Computed values

| Formula | Symmetry | Case | Theory | Remark | log₁₀ cv for 50% B trapping at 100 °C (cv in vacancies per host atom) | log₁₀ cv for 50% B trapping at 400 °C (cv in vacancies per host atom) | log₁₀ cv for 50% B trapping at 800 °C (cv in vacancies per host atom) |
|---|---|---|---|---|---|---|---|
| cubic Al | Fm-3m, #225 | bound vacancy–boron pair | DFT (r2SCAN) | not checked against measurements | -3.6 | -2.5 | -1.9 |